r2SCAN run on rhombohedral LaAlO3 (space group R-3c), partner: Ni(111) finished: work of adhesion to Ni(111) by r2SCAN = 0.93 J/m²